Simulation summary

Task: estimate the ωB97M-V/C-PCM//B3LYP-D4 result for the aqueous cleavage of the Ge-N bond of GeF3-NH2 (a cluster model of the oxidised surface of a nitride of Ge) by H2O2 (keeping its O-O bond) (3 further explicit waters, etchant at 1 mol/L, associative path) (remark: this method missed its lab check).
Answer: ΔG$_{IM4}$ relative to the sum of the isolated reactants (adduct, T = 25 °C) -67.6 kJ mol⁻¹, Gibbs energy of the fifth transition state relative to the separated reactants, Ge-N breaks and H transfer, 25 °C 19.5 kJ mol⁻¹ and Gibbs free energy of the product complex relative to the separated reactants at 25 °C -67.5 kJ mol⁻¹

Q: What does r2SCAN give for Au on B's site at the B core of the 30° Shockley partial in BAs (F-43m) (Burgers vector 1/6⟨112⟩, line along ⟨110⟩, glide plane (111), core structure: glide set, with its core atoms paired along the line, one defect per 13.5 Å of line)?
A: The shortest interatomic distance from Au in the bulk crystal (charge state -1) is 2.35 Å, the Löwdin partial charge of Au in the bulk for the -1 charge state is 0.70 e and the Hirshfeld μ(Au), bulk site, charge state -1 is 0.22 Bohr magnetons.

Task: estimate the PBEsol result for the band of the antisymmetric C-H stretch of CH3 bonded to C (2 modes per cell) at the reacting site after the step O-H* + Ru(EtCp)2 → O-Ru(EtCp)* + EtCpH on surface-hydroxylated α-Al$_{2}$O$_{3}$(0001) with bridge-bonded OH at an areal density of 15.3 nm⁻² (1.4 nm² cell) (remark: such values missed their lab check in r2SCAN+rVV10; the product may have lower forms).
Answer: intensity-weighted ⟨ν̃_harm⟩ 3019 1/cm

Task: estimate the r²SCAN+rVV10 result for the reaction Si-C + CH3OH → Si-OCH3 + H-C of one molecule with one Si-C bond in amorphous SiBCN with 8 at.% H (Si$_{28}$B$_{24}$N$_{54}$C$_{8}$H$_{10}$ model) (at one 1.93 Å bond picked for a low transition state, with the attacked Si bonded to 3 N and 1 C, and the leaving C to 2 B and 2 Si at angles of 95°, 112° and 129° to the bond, at the transition state) (remark: the glass is a bond-switching model).
Answer: atoms-in-molecules (AIM) charge on the Si undergoing attack 3.02 e, QTAIM charge of the leaving C atom -2.45 e, net Bader charge on the reacting molecule's O -1.39 e and AIM charge on the hydrogen atom being transferred 0.65 e